{"formula": "In2Al2PSbAs2", "sg": "Pm", "xc": "r²SCAN", "effective mass of electrons [m_0]": 0.11}
{"formula": "CaZnTa2N2O4", "sg": "I-42m", "xc": "PBEsol", "effective mass of electrons [m_0]": 0.41}
{"formula": "Zn3In3As2PTe3", "sg": "Cm", "xc": "r²SCAN", "effective mass of electrons [m_0]": 0.06}
{"formula": "CsNaZnO2", "sg": "C2/c", "xc": "PBEsol+D3(BJ)", "effective mass of electrons [m_0]": 0.31}